vdW-DF predicts that the Sc_Lu defect in fergusonite LuNbO4 in C2/c, monoclinic (1/4 substitution) (remark: doubtful: it includes the strain energy of another functional's geometry) has a substitution energy of 0.56 eV.
r²SCAN predicts that a (110)-oriented surface of Sr4ZnIn3 in P4/mmm, tetragonal (11.1 Å slab) has a surface energy γ of 0.51 J/m^2.
MS0 gives a (10-10)-oriented surface of ScRhAs in P-62m, hexagonal (22.7 Å slab) a work function Φ of 3.48 eV.
r²SCAN predicts that a neutral Ni vacancy (next to 4 Ge and 8 Ni) in TiNi6Ge in P4/mmm (32-atom cell, from the pure elements) has a defect formation enthalpy ΔHf of 1.09 eV.
MACE-MPA-0 (machine-learned potential) predicts that the Pd_Zn defect in stannite Cu2ZnSnS4 (1/4 substitution) has a substitution energy of 1.53 eV.
HSE06 gives Pb7S5Se2 in I4/mmm, tetragonal a calculated max. energy gap near EF of 0.716 eV and a calculated HOMO-LUMO gap of 0.716 eV.
r²SCAN predicts that Zn substituting for Si (10-fold site) in W3Si4 in I4/mmm (12.5% Zn) has a DOS within ~0.4 eV of EF of 0.274 states/eV per atom.
r²SCAN predicts that a (001)-oriented surface of Mn5Co6Si in Immm, orthorhombic (5.9 Å slab) has a magnetization M of 2.28 μB per atom.
HISS predicts that In4GaTe3Se2 in R-3m, rhombohedral has a calculated band gap of 0.00 eV.
AM05 predicts that Bi substituting for In in rock-salt InN in Fm-3m (1 in 16) has a calculated HOMO-LUMO gap of 0.000 eV.
HSE06 gives Cu3TaSSe3 in R3m, rhombohedral a calculated band gap of 2.52 eV.
r²SCAN gives P substituting for N in Ba3FeN3 in P63/m (1 in 12) a DOS within ~0.4 eV of EF of 0.175 states/eV per atom, a total spin magnetic moment of the cell of 0.011 μB and a maximum local spin moment of 1.942 μB.
r²SCAN gives Mo2W2Pd7Pt in Pmm2 a cell volume per atom of 14.9 A^3/atom.
HSE06 predicts that Rh2PdSb in I4/mmm, tetragonal has a DOS within ~0.4 eV of EF of 0.668 states/eV per atom.
PBEsol gives NbW2Mo3 in Cmmm, orthorhombic a bulk modulus B0 of 277 GPa.
PBEsol predicts that Ba3MoO6 in R-3, rhombohedral has a calculated max. energy gap near EF of 2.477 eV and a calculated HOMO-LUMO gap of 2.477 eV.